DFT results

At the HSE06 level, O_i in amorphous InGaZnO₄ with a low mass density of 4.75 g/cm³ (remark: a learned potential made the glass; not checked against measurements; a lower hop is often missed) shows a standard deviation over sites of the lowest single-hop barrier (charge -2, the spare oxide ion moves on) of 0.26 eV.

At the HISS level, a-SnO₂ containing one V_O (remark: a learned potential made the glass; not checked against measurements) shows a σ over sites of the lowest single-hop barrier for vacancy migration, charge +2 of 0.49 eV.

At the HISS level, vacant O site in amorphous In–Sb oxide (In:Sb = 5:1) (remark: a learned potential made the glass; not checked against measurements) shows a σ over sites of the lowest single-hop barrier for vacancy migration, charge +2 of 0.24 eV.